When the adsorbed product of the step O-HfI3* + H2O → O-HfI2(OH)* + HI (earlier: HfI4 binds at O-H and loses I as HI) on (101) face of alpha-cristobalite SiO₂ carrying 4.9 hydroxyls per square nanometre as single silanols (surface coverage 0.61 nm⁻²) is calculated with r2SCAN on r2SCAN+rVV10 geometries (remark: the product may have lower forms), the adsorption-induced vacuum level shift ΔE_vac (relative to the surface without adsorbate) is 0.19 eV.